{"compound": "alpha-Ti3AlC2", "system": "-3% biaxial strain parallel to (11-20), zero out-of-plane strain", "method": "DFT (PBEsol)", "computed band-gap energy [eV]": 0.00, "experiment": "unstrained Ti3AlC2 (MAX phase, P63/mmc): band gap = 0 eV (a metal, no gap)"}
{"compound": "α-PbO2", "space_group": "Pbcn", "system": "at 2 GPa", "method": "EV93", "computed band-gap energy [eV]": 0.00, "experiment": "PbO2 (β, P42/mnm) at ambient pressure: optical gap = 1.7 eV"}
{"compound": "LiFe2B2", "space_group": "I4/mmm", "system": "on the lattice of MgFe2B2", "method": "hybrid DFT (HSE06)", "computed band-gap energy [eV]": 0.00}
{"compound": "layered perovskite La2Ti2O7", "space_group": "P21, monoclinic", "method": "r²SCAN+D3(BJ)", "computed band-gap energy [eV]": 3.30, "experiment": "optical gap = 4.0 eV"}